Calculated properties

## monoclinic HfO2 (space group P2_1/c, #14), Mg–Nb defect pair (Mg_Hf–Nb_Hf), charge 0, spin 1/2, about C1 symmetry, nucleus: Nb with 7 O at 1.84 to 2.31 Å, part of the defect, 4.24 Å from the atom with the most spin
DD-PBE0 on HSE06 geometries results
remark: transition-metal guests' couplings missed their lab check; this charge is never the stable one
isotropic ⁹³Nb hyperfine coupling a: 0.22 MHz
axial ⁹³Nb hyperfine coupling b (A∥ = a + 2b): 0.14 MHz

## monoclinic ZrO2 (space group P21/c), Nb on Zr's site next to Si on Zr's site, charge -1, spin 1, about C1 symmetry, nucleus: Nb with 7 O at 2.15 to 2.30 Å, part of the defect and with the most spin
HSE06 results
remark: transition-metal guests' couplings missed their lab check; much of the isotropic part may be the PAW potential's error; the PAW potential put a test molecule's isotropic part far off; the orbital term is left out, and may be large
isotropic ⁹³Nb hyperfine coupling a: -270 MHz